HSE06 on r2SCAN geometries gives a Ga atom (neighbours O at 1.83, 1.83, 1.84 and 1.88 Å; nearest metal Zn at 2.95 Å; 4.49 Å from the defect) at an O vacancy (charge +1; the missing O was bonded to 2 Ga and 1 Zn; nearest metals Zn at 1.5 Å, Ga at 1.8 Å, Ga at 3.0 Å, Ga at 3.1 Å and Ga at 3.3 Å) in amorphous Ga-Zn oxide (Ga:Zn = 1:1) (remark: not checked against measurements; a learned potential made the glass; this method's Ga and In couplings were 30 to 70% too small in two measured radicals; the isotropic part lacks core polarization; this form is never the stable one in HSE06) a ⁶⁹Ga isotropic HFC constant of 52.1 MHz, a smallest-magnitude principal value of the ⁶⁹Ga hyperfine tensor of 48.0 MHz, a ⁶⁹Ga hyperfine tensor eigenvalue of second-largest magnitude of 48.9 MHz and a ⁶⁹Ga hyperfine tensor eigenvalue of greatest magnitude of 59.4 MHz.
LAK on r2SCAN geometries gives a Ga atom (neighbours O at 1.82, 1.83, 1.86 and 1.89 Å; nearest metal Ga at 2.90 Å; 4.24 Å from the defect) at an O vacancy holding one H (charge 0; as H on metal; the missing O was bonded to 2 Ga and 1 Zn; nearest metals Ga at 1.7 Å, Ga at 1.8 Å, Zn at 2.4 Å, Ga at 2.9 Å and Ga at 3.1 Å) in amorphous Ga-Zn oxide (Ga:Zn = 5:1) (remark: not checked against measurements; a learned potential made the glass; the isotropic part lacks core polarization; this form is never the stable one in HSE06) a ⁶⁹Ga isotropic HFC constant of 20.8 MHz, a smallest-magnitude principal value of the ⁶⁹Ga hyperfine tensor of 18.7 MHz, a ⁶⁹Ga hyperfine tensor eigenvalue of second-largest magnitude of 19.2 MHz and a ⁶⁹Ga hyperfine tensor eigenvalue of greatest magnitude of 24.5 MHz.
HSE06 on r2SCAN geometries gives a Ga atom (neighbours O at 1.85, 1.86, 1.86 and 1.91 Å; nearest metal In at 3.12 Å; 4.57 Å from the defect) at an O vacancy (charge +1; the missing O was bonded to 2 In and 2 Zn; nearest metals In at 2.0 Å, Zn at 2.1 Å, Zn at 2.3 Å, In at 2.8 Å and Zn at 3.2 Å) in non-crystalline In–Ga–Zn oxide with [In]:[Ga]:[Zn] = 1:3:2 (remark: not checked against measurements; a learned potential made the glass; this method's Ga and In couplings were 30 to 70% too small in two measured radicals; the isotropic part lacks core polarization; this form is never the stable one in HSE06) a ⁶⁹Ga isotropic HFC constant of 132 MHz, a smallest-magnitude principal value of the ⁶⁹Ga hyperfine tensor of 126 MHz, a ⁶⁹Ga hyperfine tensor eigenvalue of second-largest magnitude of 127 MHz and a ⁶⁹Ga hyperfine tensor eigenvalue of greatest magnitude of 142 MHz.
HSE06 on r2SCAN geometries gives a Ga atom (neighbours O at 1.86, 1.86 and 1.89 Å; nearest metal Zn at 3.18 Å; 1.78 Å from the defect) with the most spin in its sphere at an O vacancy (charge +1; the missing O was bonded to 2 In and 1 Ga; nearest metals Ga at 1.8 Å, In at 2.4 Å, In at 3.0 Å, Zn at 3.1 Å and In at 3.4 Å) in amorphous InGaZnO4 of low density (5.53 g/cm³) (remark: not checked against measurements; a learned potential made the glass; it may ionize in a larger cell; this method's Ga and In couplings were 30 to 70% too small in two measured radicals; the isotropic part lacks core polarization; this form is never the stable one in HSE06) a ⁶⁹Ga isotropic HFC constant of 2448 MHz, a smallest-magnitude principal value of the ⁶⁹Ga hyperfine tensor of 2382 MHz, a ⁶⁹Ga hyperfine tensor eigenvalue of second-largest magnitude of 2385 MHz and a ⁶⁹Ga hyperfine tensor eigenvalue of greatest magnitude of 2577 MHz.
LAK on r2SCAN geometries predicts that a Ga atom (neighbours O at 1.81, 1.84, 1.86 and 1.87 Å; nearest metal Zn at 2.78 Å; 5.83 Å from the defect) at an O vacancy holding one H (charge 0; as H on metal; the missing O was bonded to 2 Ga and 1 Zn; nearest metals Zn at 1.9 Å, Ga at 2.0 Å, Ga at 2.5 Å, Ga at 2.7 Å and Ga at 3.2 Å) in Ga-Zn-O in the amorphous phase (Ga:Zn at. ratio 2:1) (remark: not checked against measurements; a learned potential made the glass; the isotropic part lacks core polarization; this form is never the stable one in HSE06) has a ⁶⁹Ga isotropic HFC constant of 55.0 MHz, a smallest-magnitude principal value of the ⁶⁹Ga hyperfine tensor of 52.2 MHz, a ⁶⁹Ga hyperfine tensor eigenvalue of second-largest magnitude of 52.2 MHz and a ⁶⁹Ga hyperfine tensor eigenvalue of greatest magnitude of 60.6 MHz.
HSE06 on r2SCAN geometries predicts that a Ga atom (neighbours O at 1.85, 1.86, 1.87 and 1.96 Å; nearest metal Ga at 3.03 Å; 2.27 Å from the defect) at an O vacancy (charge +1; the missing O was bonded to 3 Ga; nearest metals Ga at 1.7 Å, Ga at 2.3 Å, Ga at 3.1 Å, Ga at 3.3 Å and Ga at 3.6 Å) in Ga2O3 in the amorphous phase (remark: not checked against measurements; a learned potential made the glass; this method's Ga and In couplings were 30 to 70% too small in two measured radicals; the isotropic part lacks core polarization; this form is never the stable one in HSE06) has a ⁶⁹Ga isotropic HFC constant of -12.1 MHz, a smallest-magnitude principal value of the ⁶⁹Ga hyperfine tensor of -1.1 MHz, a ⁶⁹Ga hyperfine tensor eigenvalue of second-largest magnitude of -16.6 MHz and a ⁶⁹Ga hyperfine tensor eigenvalue of greatest magnitude of -18.7 MHz.
HSE06 on r2SCAN geometries predicts that the metal with the most spin at an O vacancy (charge +1) in non-crystalline In–Ga–Zn oxide with [In]:[Ga]:[Zn] = 2:1:2 (remark: not checked against measurements; a learned potential made the glass; this method's Ga and In couplings were 30 to 70% too small in two measured radicals; the isotropic part lacks core polarization; such forms are almost never the stable ones; some sites may ionize in a larger cell; some sites aren't minima in HSE06) has an isotropic ⁶⁹Ga hyperfine coupling (mean over 12 sites where that is Ga) of 1495 MHz, an isotropic ⁶⁹Ga hyperfine coupling (lowest of 12 sites where that is Ga) of 618 MHz, an isotropic ⁶⁹Ga hyperfine coupling (highest of 12 sites where that is Ga) of 2798 MHz and a scatter (1σ) of the isotropic ⁶⁹Ga hyperfine coupling (over 12 sites where that is Ga) of 748 MHz.
LAK on r2SCAN geometries gives a Ga atom (neighbours O at 1.82, 1.88, 1.88 and 1.88 Å; nearest metal Ga at 3.02 Å; 4.72 Å from the defect) at an O vacancy holding one H (charge 0; as H on metal; the missing O was bonded to 1 In and 2 Ga; nearest metals Ga at 1.9 Å, In at 2.1 Å, Ga at 2.1 Å, Ga at 3.1 Å and Ga at 3.6 Å) in In-Ga-O in the amorphous phase (In:Ga at. ratio 1:5) (remark: not checked against measurements; a learned potential made the glass; the isotropic part lacks core polarization; this form is never the stable one in HSE06) a ⁶⁹Ga isotropic HFC constant of 110 MHz, a smallest-magnitude principal value of the ⁶⁹Ga hyperfine tensor of 105 MHz, a ⁶⁹Ga hyperfine tensor eigenvalue of second-largest magnitude of 106 MHz and a ⁶⁹Ga hyperfine tensor eigenvalue of greatest magnitude of 120 MHz.